Calculated properties

r²SCAN gives SnSi7 (R3) (remark: metallic, and in good metals electrons carry most of the heat; the lattice part leaves out scattering by electrons, so may be too high) a lowest optical phonon at the zone centre (negative if imaginary) of 109.8 cm⁻¹, a mean lattice thermal conductivity at 300 K of 14.72 W/(m K), a lattice thermal conductivity across the c axis at 300 K of 13.51 W/(m K), a lattice thermal conductivity along the c axis at 300 K of 17.14 W/(m K) and a mean lattice thermal conductivity at 300 K with a single isotope of each element of 15.41 W/(m K).
GGA-PBEsol predicts that Sn3SiGe4 (Cm) has a lowest optical phonon at the zone centre (negative if imaginary) of 31.41 cm⁻¹.